First-principles data

## PtGe2 in Pnnm, #58, +1% biaxial strain in the (100) plane
PW91 results
mean density of states in a window of roughly ±0.4 eV centred on EF: 0.402 states/eV per atom

## GaCo4Mn2Si in R-3m, #166
GGA-PBEsol results
mean density of states in a window of roughly ±0.4 eV centred on EF: 0.448 states/eV per atom
spin polarization ratio near the Fermi energy: 72.62 %
maximum local spin moment: 2.671 μ_B

## MoTaSe4 in P-6m2, #187, As substitutional on Se (AsSe) (next to 3 Ta), 1 out of 16
LDA results
mean density of states in a window of roughly ±0.4 eV centred on EF: 0.402 states/eV per atom

## GaAlCoZr6 in P-6, #174
GGA-PBE results
mean density of states in a window of roughly ±0.4 eV centred on EF: 1.034 states/eV per atom